Formula & Space group & Method & Phonon-limited resistivity at 300 K [μΩ cm] \\
\hline
Y4Sc & I4/m & r²SCAN & 89.8 \\
orthorhombic W2IrPt & Cmmm & GGA-PBEsol & 14.2 \\
cubic Au7Sn & Fm-3m & GGA-PBEsol & 18.2 \\
orthorhombic RhCu & Amm2 & GGA-PBEsol & 31.8 \\